First-principles data

| crystal | symmetry | method | E_form [eV/atom] | experimental value |
|---|---|---|---|---|
| Ga3Ni6SiAs2 | Pmn21 | r²SCAN | -0.4 | - |
| AlO(OH) | Pmn21 | r²SCAN | -2.5 | Al2O3(H2O) (boehmite, Cmcm): formation enthalpy -1974.8 kJ/mol (298 K) |
| MoSc2N4 | P63/mmc | r²SCAN | -1.1 | - |
| La3Si3Sb | Cmcm | r²SCAN | -0.9 | - |
| Ga7Ge2 | Pmna | r²SCAN | 0.0 | - |
| VCu3P2 | P4/nmm | r²SCAN+rVV10 | -0.2 | - |
| thorium mononitride (ThN) | Pm-3m | r²SCAN | -0.9 | ThN (Fm-3m): formation enthalpy -391.2 kJ/mol, or -2.027 eV/atom (298 K) |
| PtZr2Sb4 | P21/m | r²SCAN+rVV10 | -0.7 | - |